{"formula": "tetragonal LaSi₂TaO₈", "sg": "I4̄m2, #119", "xc": "GGA-PBE", "ε(0)": 16.9}